Simulation summary

Crystal; Space group; Case; Functional; Calculated bandgap energy [eV]
LaAlSeS; Pm; under biaxial strain of +0.8% in the (001) plane; HISS; 0.99
PtCu2Zn3; P4/mmm; -; r2SCAN+SOC; 0.00